{"formula": "Ga2PAs", "sg": "P21/m", "case": "(010) surface, 17.6 Å film", "xc": "r²SCAN", "E_vac − E_CBM [eV]": 4.23}
{"formula": "stannite Cu₂HgSiTe₄", "case": "point defect Sn_Te, on 1 of 16 sublattice sites", "xc": "WC", "remark": "doubtful: it includes the strain energy of another functional's geometry", "substitution energy E_sub [eV]": 1.26}
{"formula": "rhombohedral ScIn₃GaN₅ (scandium indium gallium nitride)", "sg": "#160", "case": "(112̄0) face, slab thickness = 6.9 Å", "xc": "r²SCAN", "E_vac − E_CBM [eV]": 3.88}
{"formula": "rhombohedral Zr₃WC₄ (zirconium tungsten carbide)", "sg": "#166", "case": "point defect Vac_W⁰, supercell of 32 atoms", "xc": "vdW-DF2", "density of states N(E) averaged over approximately EF ± 0.4 eV [states/eV per atom]": 0.269}